SrFeSbO5 in Pbam was studied in r²SCAN+U, where its volume equals 13.2 Å³/atom.
Within r²SCAN+U+rVV10, TiCl2F in Immm is found to have a largest atomic moment of 0.67 μB, a magnetisation of 0.00 T and a lead of parallel spins over the best other order of -10 meV per magnetic atom.
Within r²SCAN+rVV10, shandite-type Pd3Tl2S2 is found to have a net magnetic moment of 0.00 μB/atom.
The (100) surface of Mg4Ti3O10 in Pbca was studied in r2SCAN meta-GGA, where its surface energy equals 1.19 J/m2.
Within HSE06 hybrid DFT, Ba3Si2As4 in C2/c is found to have a calculated band gap of 1.35 eV.
B3 AlP was studied in vdW-DF3-opt2, where its volume equals 20.6 Å³/atom.
The (311) surface plane of PbAl2Br8 in C2/m was studied in r²SCAN+rVV10, where its surface energy equals 0.15 J/m2.
The (001) surface of Zr4CuAl in I422 was studied in r2SCAN meta-GGA, where its surface energy equals 1.84 J/m2.
AgZn2InTe4 in I-4 was studied in G0W0 with spin-orbit coupling, where its calculated band gap equals 1.19 eV.
The (001) surface plane of scheelite-type CaMoO4 was studied in r²SCAN+rVV10, where its ionization energy equals 7.72 eV.
Within r2SCAN meta-GGA, the (21-34) surface plane of Y3CrO6 in R-3 is found to have a surface energy of 1.38 J/m2.
Within r2SCAN meta-GGA, Sc8C3OS4 in R-3m is found to have a net magnetic moment of 0.00 μB/atom.